DFT results

| Crystal | Symmetry | System | Theory | Remark | Surface energy [J/m²] |
|---|---|---|---|---|---|
| FeCoB2 | Pmc21 | (010) surface, 11.8 Å film | LDA | doubtful: it includes the strain energy of another functional's geometry | 3.88 |